First-principles data

At the r²SCAN+rVV10 level, MnSbO (space group P4/nmm) shows a principal EFG component Vzz at the Mn site of 6.28 ×10²¹ V/m², a manganese electric field gradient (EFG) asymmetry parameter of 0.00, an abs(CQ) for Mn of 50.1 MHz, a highest zero-field quadrupole resonance frequency of the Mn nuclei of 15.0 MHz, a principal EFG component Vzz at the Sb site of -27.1 ×10²¹ V/m² and an antimony electric field gradient (EFG) asymmetry parameter of 0.06.
At the r²SCAN+rVV10 level, Cs2H2Cl3F (space group Fmm2) shows an energy offset between the first and second valence bands of 0.27 eV.
At the DFT-r2SCAN level, Sr3Pt2Ge4 (space group C2/m) shows a lightness (L*) of 72, a CIE 1976 a* coordinate of 1, a yellowness (b*) of 2 and a C*ab of 2.
According to DFT-r2SCAN, La8Ir3PtAu4 (space group R-3m) has a V/N of 28.1 A^3/atom.